First-principles data

Task: estimate the one-shot HSE06 on r²SCAN+rVV10 orbitals and geometries result for a free-standing (111) film of 5 cation layers cut from polar orthorhombic (Pca21) ZrO2 (polar axis c, with 1 NH3 taken up on each face per 46 Å² cell) (remark: not checked against measurements; sensitive to the arrangement of H; the k-mesh can miss a band edge).
Answer: electron affinity from the bulk CBM at the positive polar surface 0.48 eV and EA (bulk band edge, negative polar face) 1.89 eV

Task: estimate the PBE0-D3(BJ) result for gaseous TaCl2(OH)3.
Answer: shortest Ta–Cl bond distance between the central atom and a ligand 2.295 Å, longest Ta-Cl bond length, centre to ligand 2.398 Å, shortest Ta–O bond distance between the central atom and a ligand 1.858 Å, longest Ta-O bond length, centre to ligand 1.897 Å, intrinsic atomic orbital (IAO) charge of the central Ta atom 1.73 e and Bader charge of the central Ta atom 2.92 e

Task: estimate the DLPNO-CCSD(T)/CBS//B3LYP-D4 plus ωB97M-V/SMD solvation result for the aqueous cleavage of the Si-O bond of Si(CH2Cl)(OH)2-OSiH3 (a cluster model of a low-k film or a silane's monolayer) by F⁻ (3 additional explicit H₂O, etchant at 1 mol L⁻¹, associative reaction path) (remark: this method missed its lab check).
Answer: free energy of the pre-reaction complex with respect to the isolated reactants at 25 °C 18.8 kJ mol⁻¹, relative Gibbs energy of TS1 (Si-F formation, 25 °C, separated reactants taken as zero) 43.8 kJ mol⁻¹, ΔGIM relative to the sum of the isolated reactants (adduct intermediate, T = 25 °C) 31.9 kJ mol⁻¹, ΔG of TS2 vs. separated reactants (Si–O cleavage, 25 °C) 64.7 kJ mol⁻¹ and relative Gibbs energy of the post-reaction complex (25 °C, separated reactants as zero) 37.3 kJ mol⁻¹

Q: What does ωB97M-V without VV10//ωB97X-D3(BJ) give for gaseous SiMe(OMe)3 (name: trimethoxy(methyl)silane)?
A: The electric dipole moment is 1.18 D.

Task: estimate the ωB97M(2)//PBE0-D3(BJ) result for the gas-phase reaction ZnMe(NEt2) → ZnMe(NHEt) + C2H4 (remark: not checked against measurements).
Answer: ΔH_298K for the reaction 85.2 kJ mol⁻¹

Task: estimate the ωB97M-V//r²SCAN+rVV10 result for the reaction C5H13O2Si* + H2 → C5H14O2Si + H* at a full inhibitor layer of trimethoxy(propyl)silane (bound by Si(nPr)(OMe)3 + H* → SiC5H13O2* + CH4O; 2.5 per nm²) on a-HfO₂ slab with 6.7 surface OH per nm² (simulation cell cross-section 1.19 nm²) (remark: r2SCAN+rVV10 missed its lab check on layers' densities and losses; one patch of a glass that a learned potential made; the reference surface relaxed to a lower form).
Answer: reaction energy from the separated reactants to the adsorbed products 1.65 eV, ΔEr for non-interacting reactants going to non-interacting products 2.40 eV and byproduct desorption energy, E_des 0.75 eV

Q: What does DFT-r2SCAN give for an O atom (bonded to 3 Ga; 2.68 Å from the defect) at interstitial H (charge -1; as H on metal; nearest metals Ga at 1.6 Å, Ga at 2.3 Å, In at 2.5 Å, Ga at 3.0 Å and Ga at 3.2 Å) in a-InGaZnO₄ (cooling rate 270 K/ps) (remark: not checked against measurements; a learned potential made the glass; usually not the lowest form at this charge; without the cell's charged background, about 0.2 eV higher per unit of positive charge; with the core hole its sign may differ)?
A: The O 1s binding energy shift in the initial-state approximation, relative to the O mean in the pristine film is 0.87 eV and the O 1s binding energy shift in the initial-state approximation, relative to the same atom without the defect is -0.04 eV.

Q: What does optB88-vdW//r²SCAN+rVV10 give for the reaction C5H7O2* + H* → Hacac at a full inhibitor layer of acetylacetone (enol) (bound by Hacac + OH* → C5H7O2* + H2O; 2.8 per nm²) on wurtzite CoO(0001) with 5.7 bridging OH per nm² (a model of cobalt's native oxide) (1.40 nm² cell) (remark: r2SCAN+rVV10 missed its lab check on layers' densities and losses; this method nearly closes the oxide's gap)?
A: The energy barrier is 1.49 eV, the reaction energy to the adsorbed products is 1.06 eV, the overall reaction energy to the desorbed, non-interacting products is 2.35 eV and the byproduct desorption energy, E_des is 1.28 eV.